Computed values

formula, space group, case, functional, remark, result
tetragonal MoPt4, "I4/m, #87", under biaxial strain of -1.2% in the (001) plane, PET-MAD-S 1.6 (machine-learned potential), -, strain energy 4.571 meV/atom; average in-plane stress (tensile positive) -4.044 GPa
monoclinic ordered Mg0.5Zn0.5O, "Cm, #8", under biaxial strain of -1.6% in the (001) plane, r2SCAN, -, strain energy 3.710 meV/atom; average in-plane stress (tensile positive) -3.082 GPa
tetragonal Ga2AlAs3, "I-4m2, #119", under biaxial strain of -1.2% in the (001) plane, PET-OMat-S (machine-learned potential), -, strain energy 2.197 meV/atom; average in-plane stress (tensile positive) -1.272 GPa
trigonal Pb5CdSe3Te3, "P3m1, #156", under biaxial strain of -4.5% in the (11-20) plane, PBEsol, doubtful: two programs disagree under PBEsol, strain energy 34.35 meV/atom